Calculated properties

Mg_In near the a-Al2O3/bixbyite In2O3(001) interface, 3.8 Å inside the bixbyite In2O3 layer, measured from interface 1
functional: HISS
remark: one site in one model; the same calculation in HSE06 missed its lab check
EV-referenced ε(+1/-1) of bixbyite In2O3: 1.48 eV